Simulation summary

| crystal | space group | functional | result |
|---|---|---|---|
| Ag2Mo6Ta6Mg4C9 | C2/m, No. 12 | r2SCAN-L | density ρ 9.36 g/cm3 |
| hexagonal dinickel phosphide | - | DFT-r2SCAN | bulk modulus B 209 GPa |
| lanthanum copper gallium oxide La15Cu16GaO48 | Cm, No. 8 | r2SCAN+U | shear modulus 75 GPa; Young modulus 194 GPa |
| ordered Ba0.75Sr0.25Al2 | R3m, No. 160 | DFT-r2SCAN | computed band gap 0.00 eV |